Simulation summary

When Mo$_{5}$N$_{3}$W in No. 156 ((0001)-plane biaxial strain: +1%) is calculated with PET-MAD-S 1.6 (machine-learned potential), the energy relative to the unstrained cell is 3.113 meV/atom and the mean in-plane stress, positive in tension is 4.185 GPa. When WNi5Al4 in P4/mmm (+3% biaxial strain in the (001) plane) is calculated with r²SCAN, the lattice constant a is 2.881 Å, the lattice constant c is 14.68 Å, the density is 7.976 g/cm³, the mean distance to the nearest neighbour is 2.488 Å, the shortest distance from W to its first shell of neighbours is 2.640 Å and the longest distance from W to its first shell of neighbours is 2.881 Å.